PBEsol+DMFT run on ordered Ta0.75Nb0.25 (Cmcm, orthorhombic), strained +3.38% in shear between [001] and [100] finished: largest long-lived d-shell local moment in the paramagnetic state = 0.128 Bohr magnetons, largest unscreened (instantaneous) d-shell local moment = 1.732 Bohr magnetons, effective mass enhancement = 1.028
PBEsol+DMFT run on Ba3Cu2O5 (Immm) finished: largest long-lived d-shell local moment in the paramagnetic state = 0.152 Bohr magnetons, largest unscreened (instantaneous) d-shell local moment = 0.699 Bohr magnetons, effective mass enhancement = 1.393
PBEsol+DMFT run on Ru-Rh compound Ru5Rh3 (Im-3m, cubic), in the unit cell of Ru5Co3 finished: largest long-lived d-shell local moment in the paramagnetic state = 0.515 Bohr magnetons, largest unscreened (instantaneous) d-shell local moment = 1.664 Bohr magnetons, effective mass enhancement = 1.434
PBEsol+DMFT run on HfMn2Ni9 (I4/mmm), I4/mmm order with 56% unlike pairs finished: largest long-lived d-shell local moment in the paramagnetic state = 3.513 Bohr magnetons, largest unscreened (instantaneous) d-shell local moment = 3.679 Bohr magnetons
PBEsol+DMFT run on Ni5Cu2Au2 (Immm) finished: largest long-lived d-shell local moment in the paramagnetic state = 0.338 Bohr magnetons, largest unscreened (instantaneous) d-shell local moment = 1.019 Bohr magnetons, effective mass enhancement = 2.384
PBEsol+DMFT run on CrMnSb2O8 (Cmmm, orthorhombic) finished: largest long-lived d-shell local moment in the paramagnetic state = 3.881 Bohr magnetons, largest unscreened (instantaneous) d-shell local moment = 3.953 Bohr magnetons
PBEsol+DMFT run on γ′-Ni3Al (Pm-3m) finished: largest long-lived d-shell local moment in the paramagnetic state = 0.154 Bohr magnetons, largest unscreened (instantaneous) d-shell local moment = 0.999 Bohr magnetons, effective mass enhancement = 1.665
PBEsol+DMFT run on iron indium tantalum oxide Fe2InTaO6 (R3, rhombohedral) finished: largest long-lived d-shell local moment in the paramagnetic state = 3.848 Bohr magnetons, largest unscreened (instantaneous) d-shell local moment = 3.870 Bohr magnetons
PBEsol+DMFT run on tantalum molybdenum nitride Ta3MoN2 (P3m1, trigonal) finished: largest long-lived d-shell local moment in the paramagnetic state = 0.143 Bohr magnetons, largest unscreened (instantaneous) d-shell local moment = 1.777 Bohr magnetons, effective mass enhancement = 1.063
PBEsol+DMFT run on Fe-Ga-Sn compound Fe5GaSn2 (I4/mmm, tetragonal) finished: largest long-lived d-shell local moment in the paramagnetic state = 2.366 Bohr magnetons, largest unscreened (instantaneous) d-shell local moment = 2.615 Bohr magnetons
PBEsol+DMFT run on Ta2W3Co4 (P-3m1), on the lattice of Ta2W3Mo4 finished: largest long-lived d-shell local moment in the paramagnetic state = 1.250 Bohr magnetons, largest unscreened (instantaneous) d-shell local moment = 1.744 Bohr magnetons
PBEsol+DMFT run on Mn2AlIn (P4/mmm) finished: largest long-lived d-shell local moment in the paramagnetic state = 3.187 Bohr magnetons, largest unscreened (instantaneous) d-shell local moment = 3.408 Bohr magnetons
PBEsol+DMFT run on niobium dicarbide (NbC2) (P6/mmm, hexagonal) finished: largest long-lived d-shell local moment in the paramagnetic state = 0.084 Bohr magnetons, largest unscreened (instantaneous) d-shell local moment = 1.634 Bohr magnetons, effective mass enhancement = 1.048
PBEsol+DMFT run on Mg-Mn-Ru-Ga compound MgMnRu4Ga2 (P4/mmm, tetragonal), pressure: 5 GPa finished: largest long-lived d-shell local moment in the paramagnetic state = 2.718 Bohr magnetons, largest unscreened (instantaneous) d-shell local moment = 3.069 Bohr magnetons
PBEsol+DMFT run on TaCoCu4 (F-43m) finished: largest long-lived d-shell local moment in the paramagnetic state = 0.275 Bohr magnetons, largest unscreened (instantaneous) d-shell local moment = 1.486 Bohr magnetons, effective mass enhancement = 1.262
PBEsol+DMFT run on yttrium titanium germanide YTiGe (I4/mmm, tetragonal) finished: largest long-lived d-shell local moment in the paramagnetic state = 0.541 Bohr magnetons, largest unscreened (instantaneous) d-shell local moment = 1.701 Bohr magnetons, effective mass enhancement = 1.291
PBEsol+DMFT run on TiAl3-type VPt3, -1% uniaxial deformation along [001] finished: largest long-lived d-shell local moment in the paramagnetic state = 0.634 Bohr magnetons, largest unscreened (instantaneous) d-shell local moment = 1.969 Bohr magnetons, effective mass enhancement = 1.374
PBEsol+DMFT run on KFeP (P4/nmm), at 1.5 GPa finished: largest long-lived d-shell local moment in the paramagnetic state = 0.267 Bohr magnetons, largest unscreened (instantaneous) d-shell local moment = 1.723 Bohr magnetons, effective mass enhancement = 1.372
PBEsol+DMFT run on strontium copper manganese phosphide Sr2CuMn3P4 (P-4m2, tetragonal) finished: largest long-lived d-shell local moment in the paramagnetic state = 3.859 Bohr magnetons, largest unscreened (instantaneous) d-shell local moment = 3.950 Bohr magnetons
PBEsol+DMFT run on Y-Fe-Zn compound YFeZn5 (P4/mmm, tetragonal) (remark: not the ground state) finished: largest long-lived d-shell local moment in the paramagnetic state = 1.396 Bohr magnetons, largest unscreened (instantaneous) d-shell local moment = 2.025 Bohr magnetons, effective mass enhancement = 2.479
PBEsol+DMFT run on Ta-Nb-Al compound Ta3Nb2Al6 (Cmmm, orthorhombic) finished: largest long-lived d-shell local moment in the paramagnetic state = 0.103 Bohr magnetons, largest unscreened (instantaneous) d-shell local moment = 1.741 Bohr magnetons, effective mass enhancement = 1.038
PBEsol+DMFT run on chromium nickel sulfide CrNi3S6 (R-3, rhombohedral), in the unit cell of CrMn3S6 finished: largest long-lived d-shell local moment in the paramagnetic state = 2.191 Bohr magnetons, largest unscreened (instantaneous) d-shell local moment = 2.739 Bohr magnetons
PBEsol+DMFT run on Mo4Cr3WMn4Ga4 (P-43m) finished: largest long-lived d-shell local moment in the paramagnetic state = 1.280 Bohr magnetons, largest unscreened (instantaneous) d-shell local moment = 2.352 Bohr magnetons, effective mass enhancement = 2.161
PBEsol+DMFT run on rubidium iron chloride RbFeCl3 (Pm-3m, cubic), +0.75% uniaxial deformation along [001] finished: largest long-lived d-shell local moment in the paramagnetic state = 3.836 Bohr magnetons, largest unscreened (instantaneous) d-shell local moment = 3.857 Bohr magnetons
PBEsol+DMFT run on Mn-Al-Au compound Mn2AlAu (P4/mmm, tetragonal) finished: largest long-lived d-shell local moment in the paramagnetic state = 3.115 Bohr magnetons, largest unscreened (instantaneous) d-shell local moment = 3.360 Bohr magnetons
PBEsol+DMFT run on Fe-Ir compound Fe4Ir (I4/m, tetragonal) finished: largest long-lived d-shell local moment in the paramagnetic state = 1.975 Bohr magnetons, largest unscreened (instantaneous) d-shell local moment = 2.445 Bohr magnetons
PBEsol+DMFT run on WMo2Se4Te2 (P-6m2, hexagonal) finished: largest long-lived d-shell local moment in the paramagnetic state = 0.000 Bohr magnetons, largest unscreened (instantaneous) d-shell local moment = 1.767 Bohr magnetons
PBEsol+DMFT run on Mg-Ta-Co compound MgTaCo6 (P4/mmm, tetragonal) finished: largest long-lived d-shell local moment in the paramagnetic state = 1.037 Bohr magnetons, largest unscreened (instantaneous) d-shell local moment = 1.629 Bohr magnetons, effective mass enhancement = 2.184
PBEsol+DMFT run on Ni7Pd2 (P-31m) finished: largest long-lived d-shell local moment in the paramagnetic state = 0.417 Bohr magnetons, largest unscreened (instantaneous) d-shell local moment = 1.047 Bohr magnetons, effective mass enhancement = 2.539
PBEsol+DMFT run on molybdenum iron boride MoFe3B4 (P-1, triclinic) finished: largest long-lived d-shell local moment in the paramagnetic state = 1.262 Bohr magnetons, largest unscreened (instantaneous) d-shell local moment = 2.081 Bohr magnetons, effective mass enhancement = 2.492
PBEsol+DMFT run on potassium palladium fluoride KPdF6 (R-3m, rhombohedral), -1.2% uniaxial deformation along [1-100] finished: largest long-lived d-shell local moment in the paramagnetic state = 0.741 Bohr magnetons, largest unscreened (instantaneous) d-shell local moment = 1.390 Bohr magnetons
PBEsol+DMFT run on scandium titanium nitride ScTi2N3 (P-3m1, trigonal), in the unit cell of ScHf2N3 finished: largest long-lived d-shell local moment in the paramagnetic state = 0.114 Bohr magnetons, largest unscreened (instantaneous) d-shell local moment = 1.410 Bohr magnetons, effective mass enhancement = 1.214